initially bare α-Al2O3(0001), after replacing 7.3 O per nm² by S (1.37 nm² supercell) was studied in rev-vdW-DF2//r²SCAN+rVV10 (remark: a rebuilt layer, which a real surface needn't reach), where its vacuum level shift relative to the unmodified surface, referenced to the electrostatic potential deep in the slab equals 1.50 eV. Within rev-vdW-DF2//r²SCAN+rVV10, the reaction N(surface) + 3/2 F2(g) → 3 F(surface) + 1/2 N2(g) on NbN(100), starting from the clean surface, with 1.3 N per nm² each exchanged for 3 F (0.78 nm² supercell) (remark: not checked against measurements) is found to have an average ΔE of reaction over the coverage range from zero to the present coverage of -10.76 eV. Within r²SCAN molecular dynamics, a recoiling O atom in MgO (Fm-3m) (bonded to 6 Mg, 184-atom cell at 0 K) (remark: this method missed its lab check in oxides) is found to have an average displacement threshold energy for creating any lasting defect, over 6 random directions of 39.4 eV, an E_d,min for any persistent damage (lowest of 10 recoil directions) of 19.7 eV, a mean displacement threshold energy for Frenkel pair creation, pair not necessarily involving the primary knock-on atom, averaged over 6 random recoil directions of 39.4 eV and an E_d,min for a Frenkel pair of any atom, not just the primary knock-on atom, over 10 directions tried of 19.7 eV. Within LAK with a full core hole on r²SCAN geometries, an O atom (neighbours Ga at 1.81 Å (which has 4 O), Ga at 1.84 Å (4 O), Ga at 2.03 Å (5 O)) in amorphous Ga2O3 (a-Ga2O3) (quenched structure 7, no defects, broadening of 1 eV, energy axis shifted so the ZnO peak matches experiment) (remark: not checked against measurements; a learned potential made the glass) is found to have an O K-edge XAS peak cross-section (1st of 3 peaks) of 0.96 Mb, a peak absorption cross section at the oxygen K edge (2nd peak out of 3) of 0.76 Mb and an O K-edge XAS peak height (absolute cross section, 3rd of 3 peaks) of 0.69 Mb. a C DB with three Si nearest neighbours near the interface of SiO2/4H-SiC, polar faces (0.8 Å into the 4H-SiC from interface 2, the C face, (000-1), of 4H-SiC against SiO2, total charge 0, reaction: C• + HCl → C-Cl + H) was studied in hybrid DFT (HSE06) (remark: one path at one site in one model; not checked against measurements), where its ΔE_rxn (separated reactants → separated products) equals 2.86 eV. the homogeneous gas-phase silylation step MoO2Br2 + Si2Cl6 → MoO2(SiCl3)Br + SiBrCl3 was studied in ωB97M-V//ωB97X-D3(BJ), where its Eckart transmission coefficient for the highest-energy transition state at 100 °C equals 1, its Eckart transmission coefficient for the highest-energy transition state at 200 °C equals 1, its Eckart transmission coefficient for the highest-energy transition state at 300 °C equals 1 and its Eckart transmission coefficient for the highest-energy transition state at 400 °C equals 1. A (401)-oriented surface of cubic Pt (Fm-3m, #225) (vicinal to (100), no surface reconstruction) was studied in LDA on rescaled PBEsol geometries (remark: not checked against measurements), where its surface energy per unit area equals 2.48 J/m2. Experimentally, Pt (Fm-3m) has a mean surface energy of 2.28 J/m² (solid at melting point). Within hybrid DFT (HSE06), Cu replacing Nb in zeta-Nb2O5 (using elemental reference phases for the atomic chemical potentials) (remark: a hybrid suits this metal reservoir poorly; not checked against measurements) is found to have a formation energy with the Fermi level at midgap of 9.90 eV, a thermodynamically stable charge state at E_F = E_VBM + E_g/2 of -3 e, a formation energy at the VBM for charge state +3 of 7.24 eV, a formation energy at the VBM for charge state +1 of 9.25 eV, a formation energy at the VBM for charge state 0 of 10.58 eV and a formation energy at the VBM for charge state -3 of 16.02 eV. A Ga atom (with a share of the trapped electrons; neighbours O at 1.87, 1.97 and 2.01 Å; nearest metal Zn at 2.47 Å; 4.79 Å from the defect) at interstitial H (charge -1; as a hydroxyl; nearest metals Ga at 2.3 Å, Zn at 2.6 Å, In at 2.7 Å, Ga at 2.8 Å and In at 2.8 Å) in amorphous In-Ga-Zn-O (In:Ga:Zn = 3:1:2) was studied in LAK on r²SCAN geometries (remark: such values missed their lab check; a learned potential made the glass; it may ionize in a larger cell; metals trap two of the electrons, and in HSE06 such forms are almost never as stable as charge +1), where its C_Q (e²qQ/h) of ⁷¹Ga equals -28.6 MHz and its electric field gradient asymmetry parameter equals 0.40. the decomposition of surface-bound CH3CH2I to surface-bound C2H5 and I on Ru(0001) with 11.8 coadsorbed F atoms per nm² (supercell area of 1.02 nm²) was studied in optB88-vdW//rev-vdW-DF2 (remark: not checked against measurements; the layer rearranges into a higher form than its reference, and a lower one may exist), where its energy of reaction with all species adsorbed separately equals 0.52 eV. Within DFT (r2SCAN), Al-site Co at an a-type TED in hexagonal AlN (aluminum nitride) (P63mc, #186) (Burgers vector 1/3⟨11-20⟩, line along [0001], glide plane (1-100), core structure: 4 ring, one defect per 10.0 Å of line) (remark: not checked against measurements) is found to have a core-site defect level (+1/0) above bulk E_v of 0.71 eV, a core-site defect level (0/-1) above bulk E_v of 1.90 eV, a charge transition level ε(+1/0) in the bulk, relative to the VBM of 0.55 eV, a charge transition level ε(0/-1) in the bulk, relative to the VBM of 1.86 eV and a charge transition level ε(-1/-2) in the bulk, relative to the VBM of 4.73 eV. Within RPBE//rev-vdW-DF2, HCOOH* → CHOH* + O* on acac-precovered Mo(321) (1.8 acac/nm²) (1.67 nm² cell, acac: acetylacetonate) (remark: not checked against measurements; the layer has a lower arrangement that the search missed) is found to have an energy of reaction with all species adsorbed separately of -1.01 eV. Within r²SCAN molecular dynamics, the recoil ejection of Hf from the surface of reconstructed clean m-HfO2(001) surface, subsequently with O exchanged for 2 Cl (2.8 per nm²) (kick along the outward normal to the Hf atom, which has 4 Hf-O and 2 Hf-Cl bonds to the surface and lies 3.39 Å below the highest atom, 1.06 nm² cell at 0 K, one trajectory after a recoil of 15.22 eV, the departing fragment being the kicked atoms with any ligands that hung on them, less any that have broken away) (remark: may be off, as the trajectory didn't conserve energy well) is found to have a force opposing the fragment's departure at 14.43 fs of 7.84 eV/Å, a force opposing the fragment's departure at 27.44 fs of 7.87 eV/Å, a force opposing the fragment's departure at 45.32 fs of 5.00 eV/Å, a force opposing the fragment's departure at 69.32 fs of 3.48 eV/Å, a force opposing the fragment's departure at 96.31 fs of 1.64 eV/Å and a force opposing the fragment's departure at 135.31 fs of 1.62 eV/Å. Within r²SCAN+rVV10, the reaction Si2H6(g) → SiH3* + SiH3* (dissociative adsorption; SiH3 goes to the In atom and SiH3 to the P atom) at two bonded surface atoms (bare In and bare P) on clean (110) InP (cell area 1.47 nm²) (remark: its k-points omit Γ, so the gap may be too wide) is found to have a computed initial band gap E_g of the thin slab with its surface states of 1.96 eV and a computed thin-slab band gap including surface states after the reaction and removal of any gaseous product of 2.02 eV. Pd replacing Si in cubic Ni3Si (nickel silicide) (Pm-3m, #221) was studied in optB86b-vdW on r²SCAN geometries (remark: not checked against measurements), where its heat of solution of palladium (references: bulk Pd and bulk Si) equals 2.85 eV. Within DFT (r2SCAN), an O atom (bonded to 1 Ga and 3 Zn; 3.66 Å from the defect) at interstitial H (charge +1; as a hydroxyl; nearest metals Ga at 2.5 Å, Zn at 2.6 Å, Zn at 2.7 Å, Ga at 2.8 Å and Zn at 3.0 Å) in gallium zinc oxide (amorphous, 1 Ga per 2 Zn) (remark: such values missed their lab check; a learned potential made the glass; includes a lasting rearrangement of the glass) is found to have an oxygen-17 quadrupolar coupling C_Q of 4.93 MHz and an electric field gradient asymmetry parameter of 0.24.